Computed values

1. OSG (SiCOH) with two methyl groups per three Si atoms (modeled as Si27C18O45H54), one CO2 molecule: transition-state theory on r²SCAN on r²SCAN+rVV10 geometries (remark: not checked against measurements; the glass is a bond-switching model; uncertain by an order of magnitude or more; a real film may be far more permeable; in some cells one of the path's saddles is unconfirmed, so the barrier may be too low, or a lower path may be missing, or what the saddle joins is unconfirmed, or the top is approximate, as no saddle converged) decadic logarithm of the gas permeability coefficient in mol/(m s Pa), low-concentration limit, 25 °C, median of 5 model cells -20.2, decadic logarithm of the gas permeability coefficient in mol/(m s Pa), low-concentration limit, 200 °C, median of 5 model cells -18.3, decadic logarithm of the gas permeability coefficient in mol/(m s Pa), low-concentration limit, 400 °C, median of 5 model cells -17.2
2. amorphous SiOCN with 11 at.% H (Si40O40N18C10H14 model), one Kr atom, at one cell's bottleneck, in a ring of 9 Si, 6 N and 3 O atoms, centred 1.64 Å from the nearest atom of the undisturbed glass, closest contact Kr to H 2.42 Å: transition-state theory on r²SCAN+rVV10 (remark: not checked against measurements; the glass is a bond-switching model; may hold only below about 10^4 Pa; uncertain by an order of magnitude or more; a real film may be far more permeable) log₁₀[P/(mol m⁻¹ s⁻¹ Pa⁻¹)] (that cell, dilute gas, 25 °C) -40.5
3. hydrogenated amorphous silicon carbonitride (SiCN:H) with 39% H (modelled as Si36N22C28H54), one HF molecule, at one cell's bottleneck, centred 2.38 Å from the nearest atom of the undisturbed glass, closest contact H to H 1.96 Å: transition-state theory on r²SCAN+rVV10 (remark: not checked against measurements; the glass is a bond-switching model; for the intact gas, which may also react with the glass; the barrier is only a lower bound for its path; the top is approximate, as no saddle converged; uncertain by an order of magnitude or more; a real film may be far more permeable) log₁₀[P/(mol m⁻¹ s⁻¹ Pa⁻¹)] (that cell, dilute gas, 200 °C) -11.0, log₁₀[P/(mol m⁻¹ s⁻¹ Pa⁻¹)] (that cell, dilute gas, 400 °C) -11.6
4. SiO2 in a low-density amorphous state, one H2 molecule, at one cell's bottleneck, in a ring of 8 Si and 8 O atoms, centred 2.79 Å from the nearest atom of the undisturbed glass, closest contact H to O 2.58 Å: transition-state theory on r²SCAN+rVV10 (remark: not checked against measurements; the glass is a bond-switching model; may be far too high, as there is hardly a barrier; uncertain by an order of magnitude or more; a real film may be far more permeable) log₁₀[P/(mol m⁻¹ s⁻¹ Pa⁻¹)] (that cell, dilute gas, 25 °C) -12.1, log₁₀[P/(mol m⁻¹ s⁻¹ Pa⁻¹)] (that cell, dilute gas, 200 °C) -12.1, log₁₀[P/(mol m⁻¹ s⁻¹ Pa⁻¹)] (that cell, dilute gas, 400 °C) -12.0, log₁₀[P/(mol m⁻¹ s⁻¹ Pa⁻¹)] (that cell, dilute gas, 900 °C) -11.8
5. amorphous Si4O5N2, one NH3 molecule, at one cell's bottleneck, in a ring of 6 Si, 1 N and 5 O atoms, centred 1.67 Å from the nearest atom of the undisturbed glass, closest contact H to O 1.78 Å: transition-state theory on r²SCAN+rVV10 (remark: not checked against measurements; a learned potential made the glass; uncertain by an order of magnitude or more; a real film may be far more permeable) log₁₀[P/(mol m⁻¹ s⁻¹ Pa⁻¹)] (that cell, dilute gas, 200 °C) -27.0, log₁₀[P/(mol m⁻¹ s⁻¹ Pa⁻¹)] (that cell, dilute gas, 400 °C) -23.6, log₁₀[P/(mol m⁻¹ s⁻¹ Pa⁻¹)] (that cell, dilute gas, 900 °C) -20.1
6. Ta2O5 in non-crystalline form, one N2 molecule, at one cell's bottleneck, in a ring of 5 Ta and 5 O atoms, centred 1.58 Å from the nearest atom of the undisturbed glass, closest contact N to O 2.21 Å: transition-state theory on r²SCAN+rVV10 (remark: not checked against measurements; a learned potential made the glass; bonds of the glass change; uncertain by an order of magnitude or more; a real film may be far more permeable) log₁₀[P/(mol m⁻¹ s⁻¹ Pa⁻¹)] (that cell, dilute gas, 25 °C) -81.2, log₁₀[P/(mol m⁻¹ s⁻¹ Pa⁻¹)] (that cell, dilute gas, 200 °C) -57.0, log₁₀[P/(mol m⁻¹ s⁻¹ Pa⁻¹)] (that cell, dilute gas, 400 °C) -44.7
7. Si32C16O48H32 model of organosilicate glass (SiCOH) in which one bridge in four is CH2, one HF molecule, at one cell's bottleneck, in a ring of 9 Si, 1 C and 8 O atoms, centred 2.17 Å from the nearest atom of the undisturbed glass, closest contact H to O 1.57 Å: transition-state theory on r²SCAN+rVV10 (remark: not checked against measurements; the glass is a bond-switching model; uncertain by an order of magnitude or more; a real film may be far more permeable) log₁₀[P/(mol m⁻¹ s⁻¹ Pa⁻¹)] (that cell, dilute gas, 200 °C) -15.5, log₁₀[P/(mol m⁻¹ s⁻¹ Pa⁻¹)] (that cell, dilute gas, 400 °C) -15.4
8. hydrogenated amorphous carbon (a-C:H) with 36% H (modelled as C96H54), one CO2 molecule: transition-state theory on r²SCAN+rVV10 (remark: not checked against measurements; the glass is a bond-switching model; for the intact gas, which may also react with the glass; uncertain by an order of magnitude or more; a real film may be far more permeable) decadic logarithm of the gas permeability coefficient in mol/(m s Pa), low-concentration limit, 200 °C, median of 5 model cells -36.3, decadic logarithm of the gas permeability coefficient in mol/(m s Pa), low-concentration limit, 400 °C, median of 5 model cells -30.3
9. SiO2 glass with six Si atoms per OH group (represented by Si36O75H6), one CO2 molecule, at one cell's bottleneck, centred 2.14 Å from the nearest atom of the undisturbed glass, closest contact O to H 1.83 Å: transition-state theory on r²SCAN+rVV10 (remark: not checked against measurements; the glass is a bond-switching model; a lower path may be missing; uncertain by an order of magnitude or more; a real film may be far more permeable) log₁₀[P/(mol m⁻¹ s⁻¹ Pa⁻¹)] (that cell, dilute gas, 200 °C) -18.3, log₁₀[P/(mol m⁻¹ s⁻¹ Pa⁻¹)] (that cell, dilute gas, 400 °C) -17.4
10. borophosphosilicate glass with three B and two P to 14 Si (modelled as Si28B6P4O75), one Kr atom, at one cell's bottleneck, in a ring of 5 Si, 2 B and 7 O atoms, centred 2.01 Å from the nearest atom of the undisturbed glass, closest contact Kr to O 2.63 Å: transition-state theory on r²SCAN+rVV10 (remark: not checked against measurements; the glass is a bond-switching model; bonds of the glass change; counted from a lower form of the glass; uncertain by an order of magnitude or more; a real film may be far more permeable) log₁₀[P/(mol m⁻¹ s⁻¹ Pa⁻¹)] (that cell, dilute gas, 25 °C) -51.7, log₁₀[P/(mol m⁻¹ s⁻¹ Pa⁻¹)] (that cell, dilute gas, 200 °C) -37.9, log₁₀[P/(mol m⁻¹ s⁻¹ Pa⁻¹)] (that cell, dilute gas, 400 °C) -30.9, log₁₀[P/(mol m⁻¹ s⁻¹ Pa⁻¹)] (that cell, dilute gas, 900 °C) -23.7